Computed values

Calculations on PtThF6 in I41/a with r2SCAN+rVV10 yield a formation enthalpy of -3.06 eV per atom. With r2SCAN meta-GGA, we obtain for cubic hafnium tin fluoride (HfSnF6) in Fm-3m a formation enthalpy of -3.38 eV per atom. Calculations on orthorhombic vanadium manganese boride (VMn2B3) in Cmcm with r2SCAN meta-GGA yield a formation enthalpy of -0.56 eV per atom. With r2SCAN+rVV10, we obtain for monoclinic copper platinum chloride (Cu2PtCl6) in C2/m a formation enthalpy of -0.69 eV per atom. Calculations on cubic yttrium difluoride (YF2) in Fm-3m with GGA-PBE yield a formation enthalpy of -3.28 eV per atom. Calculations on orthorhombic Gd-Pt-In compound GdPt4In in C222_1 with r2SCAN meta-GGA yield a formation enthalpy of -0.88 eV per atom. With r2SCAN+rVV10, we obtain for hexagonal uranium zirconium antimonide (U3ZrSb5) in P6_3/mcm a formation enthalpy of -0.73 eV per atom. With r2SCAN meta-GGA, we obtain for monoclinic vanadium oxide (V7O3) in C2/m (no spin) a formation enthalpy of -1.27 eV per atom. With r2SCAN meta-GGA, we obtain for rhombohedral La-Cu-Ga compound La2Cu9Ga8 in R-3m a formation enthalpy of -0.30 eV per atom. Calculations on orthorhombic Ca-Ni-In compound CaNiIn4 in Cmcm with r2SCAN meta-GGA yield a formation enthalpy of -0.38 eV per atom. With r2SCAN meta-GGA, we obtain for monoclinic potassium silver cadmium sulfide (KAgCd3S4) in Cm a formation enthalpy of -0.78 eV per atom. With r2SCAN meta-GGA, we obtain for tetragonal lithium titanium oxide (LiTiO2) in I4_1/amd a formation enthalpy of -2.87 eV per atom.